HSE06 hybrid DFT gives P_S-W_Mo in 2H-molybdenum(IV) sulfide (P63/mmc) a total magnetic moment in charge state -1 of 0 μB.